HISS run on PbSnS₂ (lead tin sulfide) (C2/m), (0 1 0) face, 4.1 Å film finished: computed smallest valence-to-conduction band gap at the same k-point = 2.479 eV